Computed values

Negative charge carriers (e⁻) in AgCuAl2S4 (I-42m) was studied in HSE06 + SOC, where its Seebeck coefficient at 300 K (doping 1e+18 per cm³) equals -318 μV/K, its Seebeck coefficient at 300 K (doping 1e+19 per cm³) equals -139 μV/K and its Seebeck coefficient at 300 K (doping 1e+20 per cm³) equals -37 μV/K.
Within r2SCAN, Ti2InN (P63/mmc) (at 300 K) is found to have a median speed (heat carriers along the worst direction) of 2.7 km/s and a median lifetime (heat carriers along the worst direction) of 45 ps.
Sr2P2S6 (P21/c) (evaluated at temperature T = 300 K) was studied in r2SCAN, where its lattice thermal conductivity (a) equals 1.6 W/(m K), its lattice thermal conductivity (b) equals 1.7 W/(m K) and its lattice thermal conductivity (c) equals 1.9 W/(m K).
Within r2SCAN+U and PBEsol+U, Co3MnTe4 (P-43m) (remark: signs depend on the cell's orientation) is found to have a piezoelectric stress coefficient (e14) of -0.27 C/m².
Mn2Si(P2O7)2 (C2/c) was studied in r2SCAN+U, where its mean on site force constant (Mn) equals 139 N/m, its mean on site force constant (Si) equals 782 N/m, its mean on site force constant (P) equals 1039 N/m and its mean on site force constant (O) equals 396 N/m.
Within HSE06 + SOC, IrSbS (Pca21) is found to have a undoped conductivity over relaxation time (a, 900 K) of 0.00013 ×10¹⁸ per Ω m s, a undoped conductivity over relaxation time (b, 900 K) of 0.00014 ×10¹⁸ per Ω m s and a undoped conductivity over relaxation time (c, 900 K) of 0.00012 ×10¹⁸ per Ω m s.
In2HfO5 (Pnma) (at 300 K) was studied in r2SCAN, where its median free path (heat carriers) equals 16 nm, its median speed (heat carriers) equals 2.6 km/s and its median lifetime (heat carriers) equals 5.9 ps.
SrNiSi2O6 (C2/c) was studied in r2SCAN+U, where its mean on site force constant (Sr) equals 140 N/m, its mean on site force constant (Ni) equals 186 N/m, its mean on site force constant (Si) equals 719 N/m and its mean on site force constant (O) equals 316 N/m.